Calculated properties

HISS gives a pair made of In incorporated on the Ga sublattice and a missing N atom (In_Ga–v_N) in hexagonal gallium nitride (net spin moment: 0 μB for charge +1, 1 μB for charge 0) (remark: such values missed their lab check) an emission width at 0 K (hole capture at charge 0) of 0.41 eV.

HISS predicts that Au in an interstitial position (Au_i) in 4H-silicon carbide (total magnetic moment 1 μB for q = +2 and 0 μB for q = +1, metastable configuration at q = +1) (remark: such values missed their lab check) has an emission width at 0 K (electron capture at charge +2) of 0.33 eV.

HSE06 gives Pd on Hf's site in monoclinic HfO2 (space group P21/c) (net spin 1 μB at charge -1 and 0 μB at charge -2, in a metastable form at charge -2) (remark: a lower electronic state was found; the host also self-traps holes; such values missed their lab check) an emission width at 0 K (hole capture at charge -2) of 0.51 eV.

DD-r2SCAN predicts that Co in an interstitial position (Co_i) in c-silicon (net spin moment: 2 μB for charge +1, 1 μB for charge 0) (remark: the spin is unsure; such values missed their lab check) has an emission width at 0 K (hole capture at charge 0) of 0.16 eV.

DD-r2SCAN gives Ag in an interstitial position (Ag_i) in α-quartz silica (net spin moment: 1 μB for charge +2, 0 μB for charge +1) (remark: such values missed their lab check) an emission width at 0 K (electron capture at charge +2) of 0.65 eV.

r2SCAN predicts that Re incorporated on the Si sublattice (Re_Si) in β-silicon nitride (net spin moment: 1 μB for charge 0, 0 μB for charge -1) (remark: such values missed their lab check) has an emission width at 0 K (electron capture at charge 0) of 0.48 eV and an emission width at 0 K (hole capture at charge -1) of 0.48 eV.

DD-r2SCAN gives a substitutional Hg impurity (Hg_C) in diamond (carbon) (net spin moment: 1 μB for charge -1, 0 μB for charge -2) (remark: such values missed their lab check) an emission width at 0 K (electron capture at charge -1) of 0.15 eV and an emission width at 0 K (hole capture at charge -2) of 0.16 eV.

HISS predicts that C incorporated on the O sublattice (C_O) in monoclinic gallium(III) oxide (O sublattice position coordinated by 3 Ga atoms, mean separation 1.91 Å, total spin magnetization 1 μB (charge state +3), 0 μB (charge state +2), metastable state of the +3 defect) (remark: it has rearranged away from the named sites; one charge is never the lowest (negative U); such values missed their lab check) has an emission width at 0 K (electron capture at charge +3) of 0.62 eV.

r2SCAN gives C incorporated on the N sublattice (C_N) in wurtzite aluminum nitride (total magnetic moment 0 μB for q = +5 and 1 μB for q = +4, metastable configuration at q = +4) (remark: it has rearranged away from the named sites; an unsure charge correction; one charge would lose its carrier to a band; such values missed their lab check) an emission width at 0 K (electron capture at charge +5) of 0.51 eV.

r2SCAN predicts that Co on Ge's site in diamond-cubic Ge (space group Fd-3m) (net spin 2 μB at charge -1 and 3 μB at charge -2) (remark: depends on the cell's size; this level is far from its measurements; such values missed their lab check) has an emission width at 0 K (electron capture at charge -1) of 0.05 eV.

HSE06 gives interstitial H in alpha-Al2O3 (space group R-3c) (net spin 1 μB at charge 0 and 0 μB at charge -1) (remark: one charge is never the lowest (negative U); such values missed their lab check) an emission width at 0 K (hole capture at charge -1) of 0.88 eV.

HISS gives Pt incorporated on the Ga sublattice (Pt_Ga) in CuAu-I ordered In0.5Ga0.5As (space group P-4m2, no. 115) (net spin moment: 1 μB for charge 0, 0 μB for charge -1) (remark: such values missed their lab check) an emission width at 0 K (electron capture at charge 0) of 0.10 eV and an emission width at 0 K (hole capture at charge -1) of 0.11 eV.